Relaxed structures from a DFT study of B on Ga's site at the threading screw (c-type) dislocation in GaN (P63mc)

They can include metastable forms and reference structures, such as a clean host or a free molecule. Learned potentials proposed many of the starting structures, and made any amorphous part.

The defect in the dipole's cell (BGa335N336, charge -1, net moment 1 μB), relaxed in r2SCAN:
672
Lattice="17.5781 -19.2567 2.5678 20.6375 19.2567 -2.5087 0 0 10.3674" pbc="T T T"
N 15.393 13.292 -1.382
N 16.969 10.533 -1.33
N 23.317 10.551 -1.3
N 24.902 13.318 -1.295
N 20.142 10.548 -1.236
N 18.556 13.307 -1.185
N 21.731 13.315 -1.16
N 20.136 16.075 -0.951
N 23.305 16.085 -0.995
Ga 13.748 8.706 -0.906
Ga 26.528 8.71 -0.893
Ga 15.351 11.452 -0.789
Ga 24.939 5.962 -0.658
Ga 16.941 8.705 -0.673
Ga 23.337 8.714 -0.66
Ga 24.932 11.464 -0.734
Ga 15.34 5.955 -0.647
Ga 20.137 8.715 -0.588
Ga 18.541 11.458 -0.612
Ga 21.738 11.462 -0.594
Ga 16.946 14.206 -0.568
Ga 18.538 5.965 -0.495
Ga 21.734 5.975 -0.493
Ga 20.137 14.207 -0.46
Ga 23.33 14.213 -0.512
N 4.262 3.243 -0.258
Ga 16.946 3.216 -0.314
Ga 20.139 3.225 -0.259
Ga 23.331 3.239 -0.318
Ga 18.538 16.954 -0.248
Ga 21.718 16.96 -0.23
N 32.873 3.2 -0.053
Ga 12.195 0.461 0.024
Ga 15.376 0.467 -0.001
Ga 18.555 0.471 0.018
Ga 21.726 0.48 0.035
Ga 24.883 0.492 0.028
N 7.502 3.234 0.057
N 9.267 0.388 0.233
Ga 2.646 2.288 0.222
Ga 17 -2.286 0.328
Ga 5.836 2.287 0.348
Ga 34.489 2.262 0.349
Ga 23.378 -2.26 0.401
N 29.761 3.287 0.424
N 31.247 5.993 0.411
N 28.266 -3.165 0.521
Ga 13.82 -2.287 0.481
N 9.054 5.958 0.505
Ga 26.574 -2.215 0.625
Ga 31.266 2.241 0.575
N 10.619 8.714 0.704
N 29.653 8.723 0.708
Ga 24.98 -5.005 0.797
N 8.95 -3.154 0.77
N 10.739 3.22 0.811
Ga 32.863 5.003 0.782
N 7.432 -5.936 0.911
Ga 12.241 -5.032 0.9
Ga 10.633 -2.25 0.935
Ga 9.053 2.387 0.873
Ga 7.396 5.036 0.872
N 28.065 5.94 0.904
N 12.219 5.953 0.98
N 13.789 8.707 1.05
Ga 10.649 -7.783 1.124
Ga 26.568 -7.771 1.091
N 26.488 8.715 1.062
Ga 28.152 -4.99 1.209
N 31.427 -3.196 1.161
Ga 29.73 4.968 1.222
Ga 8.986 7.787 1.155
N 15.391 11.446 1.164
N 24.903 11.486 1.221
N 5.821 -3.173 1.311
N 15.366 5.928 1.31
N 24.918 5.92 1.297
N 16.962 8.692 1.282
N 23.32 8.707 1.294
N 18.555 11.464 1.342
Ga 9.064 -4.995 1.354
N 13.793 3.143 1.446
Ga 10.581 5.03 1.395
N 20.137 8.706 1.366
N 21.731 11.472 1.36
N 16.979 14.225 1.387
N 23.315 14.246 1.443
Ga 7.48 -7.785 1.486
Ga 29.739 -7.78 1.459
N 34.548 -3.181 1.519
N 26.566 3.094 1.517
N 18.545 5.937 1.46
N 21.725 5.948 1.462
Ga 12.161 7.796 1.545
Ga 28.122 7.77 1.52
N 20.144 14.232 1.494
Ga 29.787 -2.263 1.565
N 16.958 3.171 1.643
N 23.293 3.192 1.639
Ga 31.345 -5.044 1.7
N 7.168 -0.378 1.658
N 20.131 3.185 1.697
Ga 13.752 10.549 1.657
Ga 26.527 10.547 1.709
N 18.555 16.991 1.707
N 21.723 16.998 1.724
Ga 5.881 -5.041 1.779
N 1.053 -0.415 1.843
N 4.179 -0.396 1.8
N 33.017 -0.389 1.835
N 27.647 0.796 1.77
Ga 15.343 7.79 1.85
Ga 24.94 7.785 1.85
Ga 7.401 -2.26 1.884
N 36.128 -0.419 1.904
Ga 13.746 5.033 1.877
Ga 26.557 5.014 1.85
Ga 16.949 10.532 1.901
Ga 23.339 10.547 1.928
Ga 15.367 13.265 1.851
Ga 24.933 13.307 1.933
N 12.244 0.293 1.979
N 15.398 0.398 1.955
N 18.558 0.422 1.973
N 21.711 0.428 1.992
N 24.819 0.396 1.983
Ga 18.542 7.795 2.008
Ga 21.738 7.804 2.012
Ga 20.141 10.546 1.994
Ga 18.545 13.289 2.044
Ga 32.936 -2.289 2.149
N 29.984 -0.422 2.063
Ga 12.224 2.222 2.059
Ga 16.943 5.047 2.109
Ga 23.336 5.062 2.11
Ga 21.739 13.296 2.069
N 18.632 -16.021 2.235
Ga 4.258 -2.285 2.183
N 2.634 2.351 2.178
Ga 20.138 5.055 2.179
Ga 23.329 16.051 2.233
N 15.433 -16.028 2.277
N 17.004 -2.337 2.283
N 20.189 -2.329 2.273
Ga 8.807 0.342 2.305
B 27.423 2.085 2.28
Ga 15.37 2.291 2.326
Ga 24.843 2.283 2.329
N 34.47 2.342 2.314
N 5.814 2.379 2.298
Ga 20.134 16.04 2.277
N 13.829 -2.362 2.433
N 23.379 -2.333 2.36
Ga 18.546 2.302 2.411
Ga 21.718 2.308 2.421
N 17.012 -13.289 2.483
N 20.221 -13.282 2.501
N 18.606 -5.074 2.487
N 21.801 -5.069 2.542
N 13.801 -13.294 2.616
N 18.612 -10.549 2.596
N 17.009 -7.816 2.623
N 20.21 -7.809 2.616
N 15.414 -5.082 2.58
N 26.615 -2.309 2.602
Ga 2.619 0.461 2.581
Ga 5.726 0.472 2.579
N 31.245 2.402 2.576
N 23.431 -13.284 2.689
N 15.406 -10.555 2.664
N 21.819 -10.542 2.682
Ga 16.985 -0.454 2.708
Ga 20.143 -0.448 2.719
Ga 34.557 0.446 2.669
Ga 31.531 0.537 2.662
Ga 37.69 0.454 2.654
N 32.85 5.079 2.744
Ga 17.035 -16.974 2.783
N 13.813 -7.817 2.781
N 23.413 -7.796 2.761
N 25.002 -5.042 2.753
Ga 13.835 -0.461 2.756
Ga 23.285 -0.447 2.762
Ga 26.456 -0.393 2.758
N 8.967 2.27 2.828
N 7.426 5.064 2.826
N 12.206 -10.533 2.879
N 25.018 -10.543 2.92
N 12.229 -5.095 2.852
N 10.677 -2.425 2.895
Ga 18.614 -14.221 3.044
N 26.6 -7.789 3.047
Ga 18.602 -3.206 2.984
Ga 21.782 -3.199 3.028
Ga 4.211 3.214 2.969
Ga 15.422 -14.23 3.095
Ga 21.799 -14.218 3.14
N 10.607 -7.778 3.082
Ga 15.435 -3.215 3.067
Ga 10.714 -0.539 3.108
N 9.033 7.774 3.113
Ga 17.017 -11.475 3.22
Ga 20.204 -11.464 3.233
Ga 17.021 -5.967 3.201
Ga 20.201 -5.956 3.186
N 28.187 -5.048 3.166
Ga 24.984 -3.153 3.2
Ga 32.872 3.203 3.172
N 29.618 4.999 3.199
Ga 15.427 -8.728 3.328
Ga 18.611 -8.716 3.251
Ga 21.797 -8.704 3.324
Ga 23.387 -5.936 3.32
N 9.009 -4.998 3.315
Ga 7.382 3.182 3.269
Ga 13.825 -11.481 3.356
Ga 23.387 -11.463 3.402
N 7.432 -7.763 3.444
N 29.782 -7.785 3.416
Ga 13.85 -5.981 3.375
Ga 12.298 -3.248 3.361
N 10.627 4.976 3.357
Ga 24.974 -8.704 3.545
N 29.888 -2.51 3.52
N 12.202 7.761 3.504
N 28.067 7.78 3.478
Ga 10.655 -11.476 3.641
Ga 12.239 -8.713 3.55
Ga 26.55 -5.941 3.621
Ga 31.271 5.911 3.634
N 13.786 10.54 3.614
Ga 10.653 -5.945 3.716
N 31.415 -5.081 3.65
N 5.847 -4.987 3.738
Ga 28.149 -3.21 3.732
N 27.792 2.292 3.701
Ga 29.563 3.124 3.659
Ga 8.98 5.933 3.73
N 26.489 10.552 3.665
N 7.432 -2.176 3.844
N 13.791 4.991 3.835
N 26.434 5.059 3.793
N 15.372 7.771 3.806
N 24.889 7.802 3.805
N 15.376 13.31 3.803
Ga 9.062 -8.712 3.882
Ga 28.148 -8.701 3.88
Ga 10.572 8.711 3.931
Ga 29.702 8.7 3.933
N 16.963 10.541 3.855
N 20.138 10.553 3.948
N 23.313 10.559 3.882
N 24.9 13.319 3.889
Ga 29.741 -5.947 4.047
Ga 9.079 -3.175 3.976
Ga 29.74 -0.638 4.01
N 12.239 2.178 4.004
Ga 10.565 3.142 4.004
N 18.548 7.784 3.961
N 21.72 7.796 3.966
N 18.548 13.314 3.999
N 21.726 13.32 4.023
Ga 7.479 -5.943 4.138
N 32.98 -2.267 4.101
N 4.262 -2.237 4.139
N 16.959 5.016 4.064
N 20.129 5.03 4.133
N 23.294 5.04 4.064
Ga 28.111 5.947 4.126
Ga 12.151 5.94 4.207
N 20.124 16.08 4.232
N 23.301 16.086 4.189
N 15.374 2.249 4.281
N 24.826 2.28 4.273
Ga 13.746 8.71 4.277
Ga 26.527 8.711 4.288
Ga 31.376 -3.288 4.417
N 18.543 2.266 4.366
N 21.703 2.276 4.375
Ga 15.344 11.464 4.394
Ga 24.931 11.465 4.449
Ga 5.9 -3.184 4.536
N 2.659 0.501 4.534
N 5.857 0.535 4.512
Ga 15.338 5.957 4.536
Ga 24.912 5.996 4.53
Ga 16.938 8.71 4.511
Ga 23.33 8.725 4.523
N 31.339 0.43 4.632
N 34.52 0.48 4.623
N 37.693 0.491 4.608
Ga 26.436 3.292 4.611
Ga 20.133 8.719 4.596
Ga 18.536 11.463 4.572
Ga 21.734 11.467 4.59
Ga 16.936 14.216 4.615
N 17.026 -16.917 4.741
Ga 34.523 -3.223 4.742
N 13.77 -0.511 4.712
N 16.963 -0.492 4.663
N 20.137 -0.485 4.673
N 23.286 -0.481 4.716
N 26.367 -0.471 4.727
Ga 13.736 3.204 4.669
Ga 18.534 5.968 4.689
Ga 21.725 5.98 4.69
Ga 20.132 14.211 4.724
Ga 23.327 14.215 4.672
N 18.589 -3.23 4.939
Ga 7.511 -0.408 4.898
Ga 27.992 0.494 4.898
N 4.259 3.243 4.926
Ga 16.941 3.217 4.87
Ga 20.125 3.228 4.928
Ga 23.295 3.246 4.883
Ga 18.523 16.957 4.938
N 18.614 -14.172 4.999
N 15.386 -3.236 5.023
N 21.791 -3.225 4.985
Ga 4.267 -0.453 5.034
Ga 21.712 16.961 4.953
N 15.414 -14.178 5.052
N 21.809 -14.164 5.094
N 20.207 -5.965 5.141
Ga 1.07 -0.463 5.074
Ga 32.908 -0.495 5.078
Ga 36.103 -0.474 5.137
N 10.465 -0.408 5.087
N 32.821 3.212 5.129
N 17.01 -11.442 5.174
N 20.213 -11.435 5.186
N 18.61 -8.704 5.204
N 17.002 -5.971 5.155
N 25.008 -3.208 5.163
Ga 12.194 0.462 5.208
Ga 15.374 0.468 5.184
Ga 18.551 0.471 5.204
Ga 21.714 0.483 5.226
Ga 24.852 0.521 5.221
N 7.5 3.234 5.24
N 13.806 -11.446 5.312
N 15.404 -8.709 5.282
N 21.817 -8.7 5.279
N 13.793 -5.969 5.332
N 23.417 -5.957 5.278
N 12.164 -3.212 5.324
N 23.415 -11.443 5.357
N 9.265 0.388 5.417
Ga 2.641 2.288 5.405
Ga 15.428 -16.057 5.506
Ga 18.613 -16.048 5.465
N 12.198 -8.71 5.508
N 25.018 -8.708 5.502
Ga 16.998 -2.287 5.513
Ga 20.183 -2.281 5.502
Ga 5.834 2.287 5.532
Ga 34.46 2.265 5.53
N 10.603 -11.476 5.601
N 26.618 -5.944 5.582
Ga 23.369 -2.264 5.586
N 31.22 5.948 5.592
Ga 17.014 -13.304 5.712
Ga 20.199 -13.294 5.73
N 10.59 -5.943 5.675
Ga 18.605 -5.038 5.717
N 28.235 -3.145 5.697
Ga 13.819 -2.288 5.665
Ga 31.232 2.233 5.723
N 29.529 3.156 5.674
N 9.054 5.958 5.689
Ga 13.825 -13.31 5.841
Ga 18.607 -10.546 5.827
N 9.019 -8.71 5.839
N 28.197 -8.716 5.838
Ga 20.202 -7.788 5.847
Ga 15.421 -5.045 5.811
Ga 21.792 -5.028 5.773
Ga 26.547 -2.213 5.829
Ga 23.38 -13.297 5.915
Ga 15.42 -10.555 5.894
Ga 21.795 -10.539 5.911
Ga 17.015 -7.797 5.853
N 10.619 8.716 5.888
N 29.65 8.719 5.891
Ga 13.829 -7.802 6.011
Ga 23.39 -7.778 5.99
N 29.785 -5.937 6.006
Ga 24.976 -5.003 5.982
N 8.949 -3.154 5.955
N 10.739 3.22 5.995
Ga 32.862 5.004 5.982
Ga 12.231 -10.563 6.107
Ga 24.98 -10.544 6.148
N 7.431 -5.936 6.095
Ga 12.24 -5.032 6.084
Ga 10.633 -2.251 6.119
Ga 9.052 2.387 6.057
Ga 7.396 5.037 6.056
N 28.044 5.952 6.077
N 12.219 5.953 6.163
N 13.79 8.707 6.233
N 26.485 8.72 6.245
Ga 10.648 -7.784 6.308
Ga 26.567 -7.767 6.275
Ga 8.986 7.788 6.338
N 15.39 11.45 6.347
Ga 28.147 -4.971 6.389
N 31.366 -3.148 6.355
Ga 29.695 4.973 6.388
N 24.903 11.487 6.405
Ga 9.063 -4.995 6.538
N 5.819 -3.172 6.495
N 26.473 3.175 6.54
N 15.366 5.927 6.493
N 24.899 5.948 6.486
N 16.961 8.692 6.465
N 20.137 8.706 6.55
N 23.314 8.715 6.478
N 18.555 11.464 6.525
N 21.729 11.475 6.544
Ga 29.736 -7.772 6.641
N 13.794 3.143 6.63
Ga 10.581 5.03 6.579
N 18.545 5.936 6.644
N 21.724 5.946 6.645
N 16.982 14.227 6.569
N 23.316 14.246 6.627
Ga 7.48 -7.785 6.67
N 34.523 -3.168 6.7
Ga 12.161 7.796 6.729
Ga 28.117 7.776 6.707
N 20.146 14.232 6.677
Ga 29.73 -2.166 6.761
N 7.166 -0.378 6.843
N 16.963 3.17 6.827
N 23.326 3.181 6.84
Ga 13.754 10.548 6.841
Ga 31.323 -5.018 6.88
N 28.216 0.352 6.887
N 20.142 3.181 6.883
Ga 26.526 10.55 6.892
N 18.565 16.99 6.89
N 21.727 16.997 6.907
Ga 5.88 -5.041 6.963
N 1.037 -0.414 7.028
N 4.173 -0.395 6.984
N 32.89 -0.376 7.042
Ga 28.109 2.284 7.016
Ga 26.532 5.045 7.024
Ga 15.343 7.79 7.034
Ga 24.933 7.802 7.041
Ga 15.369 13.27 7.032
Ga 7.4 -2.26 7.068
N 36.085 -0.415 7.092
N 15.404 0.397 7.139
Ga 13.747 5.033 7.061
Ga 16.949 10.533 7.084
Ga 23.337 10.552 7.113
Ga 24.934 13.308 7.117
N 12.246 0.293 7.163
N 18.575 0.42 7.159
N 21.757 0.428 7.179
N 24.964 0.427 7.182
Ga 12.226 2.221 7.243
Ga 18.542 7.794 7.192
Ga 21.738 7.803 7.196
Ga 20.141 10.546 7.178
Ga 18.546 13.288 7.228
Ga 32.907 -2.283 7.339
N 29.502 -0.268 7.27
Ga 16.944 5.046 7.294
Ga 23.335 5.06 7.294
Ga 21.739 13.297 7.253
N 18.624 -16.021 7.42
Ga 4.255 -2.285 7.367
N 2.631 2.35 7.361
Ga 20.14 5.053 7.364
Ga 23.332 16.051 7.416
N 15.413 -16.029 7.462
N 17.008 -2.337 7.467
N 20.199 -2.326 7.457
N 23.404 -2.321 7.542
Ga 8.806 0.341 7.489
Ga 15.374 2.29 7.511
Ga 24.949 2.324 7.531
N 34.458 2.345 7.487
N 5.812 2.379 7.481
Ga 20.139 16.039 7.46
N 13.831 -2.363 7.617
Ga 18.555 2.302 7.596
Ga 21.743 2.31 7.606
N 17.008 -13.29 7.667
N 20.219 -13.282 7.685
N 18.608 -5.072 7.671
N 21.808 -5.061 7.727
N 31.238 2.434 7.709
N 13.791 -13.297 7.8
N 15.403 -10.557 7.848
N 18.611 -10.549 7.78
N 17.009 -7.816 7.806
N 20.212 -7.806 7.8
N 15.414 -5.084 7.764
N 26.641 -2.327 7.801
Ga 34.493 0.448 7.847
Ga 2.611 0.461 7.764
Ga 5.723 0.472 7.763
Ga 37.667 0.453 7.836
Ga 31.355 0.555 7.831
N 23.43 -13.283 7.873
N 21.818 -10.541 7.866
N 23.414 -7.793 7.945
N 25.009 -5.039 7.938
Ga 13.839 -0.462 7.939
Ga 16.995 -0.454 7.892
Ga 20.171 -0.445 7.903
Ga 23.364 -0.429 7.937
N 32.85 5.079 7.937
Ga 17.024 -16.973 7.967
N 13.809 -7.823 7.965
N 12.229 -5.097 8.036
Ga 26.591 -0.405 7.985
N 8.966 2.269 8.011
N 7.426 5.063 8.009
N 12.195 -10.549 8.064
N 25.019 -10.541 8.104
N 10.678 -2.425 8.078
Ga 18.611 -14.221 8.229
N 26.604 -7.783 8.232
Ga 18.609 -3.203 8.168
Ga 21.798 -3.187 8.211
Ga 4.209 3.213 8.152
Ga 15.416 -14.23 8.28
Ga 21.798 -14.217 8.324
N 10.607 -7.781 8.265
Ga 15.438 -3.215 8.251
Ga 10.715 -0.539 8.29
N 29.628 5.064 8.333
N 9.033 7.773 8.297
Ga 17.015 -11.475 8.404
Ga 20.204 -11.464 8.416
Ga 18.612 -8.715 8.434
Ga 17.023 -5.966 8.384
Ga 20.206 -5.951 8.37
N 28.207 -5.037 8.351
Ga 25.003 -3.152 8.394
Ga 32.873 3.192 8.359
Ga 13.823 -11.483 8.542
Ga 15.427 -8.729 8.512
Ga 21.798 -8.702 8.508
Ga 23.392 -5.934 8.504
N 9.01 -4.999 8.499
Ga 12.299 -3.248 8.544
Ga 7.381 3.182 8.452
N 10.627 4.975 8.541
Ga 23.387 -11.461 8.586
N 7.433 -7.764 8.628
N 29.785 -7.784 8.599
Ga 13.849 -5.984 8.559
Ga 12.235 -8.721 8.733
Ga 24.977 -8.699 8.728
N 29.93 -2.408 8.726
N 12.203 7.759 8.687
N 28.065 7.782 8.665
Ga 10.643 -11.493 8.823
Ga 26.562 -5.931 8.803
N 31.415 -5.067 8.829
Ga 31.278 5.938 8.824
N 13.79 10.534 8.798
N 26.489 10.551 8.849
Ga 10.654 -5.947 8.899
N 5.849 -4.988 8.921
Ga 28.206 -3.203 8.921
Ga 29.687 3.235 8.949
Ga 8.98 5.932 8.913
N 7.434 -2.177 9.027
N 27.975 2.252 8.96
N 13.792 4.99 9.019
N 26.466 5.003 8.988
N 15.374 7.768 8.989
N 24.898 7.785 8.995
Ga 9.063 -8.714 9.066
Ga 28.15 -8.7 9.063
N 18.552 7.78 9.145
N 21.725 7.791 9.149
Ga 10.572 8.709 9.115
Ga 29.703 8.703 9.118
Ga 29.75 -5.95 9.235
Ga 9.081 -3.175 9.159
N 12.24 2.178 9.188
Ga 10.565 3.142 9.188
N 16.962 5.015 9.248
N 23.304 5.036 9.245
Ga 7.48 -5.944 9.322
N 33.005 -2.263 9.284
N 4.264 -2.237 9.322
N 20.136 5.028 9.317
Ga 28.121 5.946 9.312
Ga 29.7 -0.6 9.391
Ga 12.152 5.939 9.39
N 15.377 2.249 9.465
N 24.907 2.294 9.492
Ga 31.396 -3.276 9.592
N 18.551 2.267 9.55
N 21.725 2.275 9.558
Ga 5.902 -3.185 9.719
N 2.662 0.501 9.716
N 5.859 0.535 9.695
N 16.966 -0.492 9.846
N 31.351 0.436 9.782
N 34.535 0.486 9.793
N 37.7 0.491 9.788
N 17.02 -16.918 9.923
Ga 34.535 -3.225 9.93
N 13.771 -0.511 9.895
N 20.143 -0.483 9.854
N 23.298 -0.481 9.882
N 26.419 -0.486 9.915
Ga 13.738 3.204 9.853
Ga 26.591 3.207 9.853
N 18.592 -3.229 10.123
Ga 7.512 -0.408 10.081
N 15.411 -14.18 10.235
N 18.612 -14.174 10.183
N 15.388 -3.235 10.207
N 21.797 -3.222 10.167
Ga 4.269 -0.453 10.217
Ga 32.923 -0.487 10.24
N 21.808 -14.165 10.278
N 17.003 -5.97 10.338
N 20.209 -5.964 10.324
Ga 1.074 -0.464 10.256
Ga 36.11 -0.474 10.314
N 10.466 -0.409 10.27
Ga 27.995 0.635 10.298
N 17.01 -11.443 10.358
N 20.213 -11.436 10.37
N 18.611 -8.704 10.387
N 25.017 -3.21 10.354
N 13.807 -11.445 10.496
N 23.415 -11.444 10.54
N 15.406 -8.708 10.465
N 21.817 -8.7 10.462
N 13.795 -5.967 10.515
N 23.42 -5.957 10.461
N 12.165 -3.212 10.507
Ga 18.609 -16.05 10.648
Ga 15.422 -16.061 10.688
N 12.201 -8.704 10.689
N 25.018 -8.71 10.685
Ga 20.187 -2.279 10.684
N 10.611 -11.458 10.777
N 26.622 -5.947 10.763
Ga 17.013 -13.305 10.895
Ga 20.198 -13.295 10.913
N 10.591 -5.943 10.859
Ga 18.606 -5.037 10.9
Ga 13.827 -13.309 11.028
Ga 18.607 -10.546 11.01
N 9.02 -8.708 11.023
N 28.198 -8.719 11.021
Ga 17.016 -7.796 11.037
Ga 20.203 -7.787 11.03
Ga 15.422 -5.043 10.994
Ga 21.794 -5.027 10.954
Ga 23.38 -13.297 11.098
Ga 15.422 -10.554 11.078
Ga 21.795 -10.539 11.095
Ga 13.831 -7.799 11.194
Ga 23.391 -7.778 11.174
N 29.795 -5.947 11.193
Ga 12.236 -10.554 11.291
Ga 24.98 -10.545 11.331
